Ag2Al2SO3 [C2] by DFT (PBEsol) → transverse wave speed c_T in a polycrystalline solid 2.211 km s⁻¹, Debye characteristic temperature from elastic data 306.1 K
Co1 Cu10 Pd1 Pt2 [Pm, #6] by MACE-MPA-0 (machine-learned potential) → transverse wave speed c_T in a polycrystalline solid 2.344 km s⁻¹, Debye characteristic temperature from elastic data 333.2 K
NiPt7Sn8 [P-3m1] by PET-OMat-S (machine-learned potential) → transverse wave speed c_T in a polycrystalline solid 1.805 km s⁻¹, Debye characteristic temperature from elastic data 221.1 K
Ti3Co2Ni [C2/c] by MACE-MPA-0 (machine-learned potential) → transverse wave speed c_T in a polycrystalline solid 2.490 km s⁻¹, Debye characteristic temperature from elastic data 351.2 K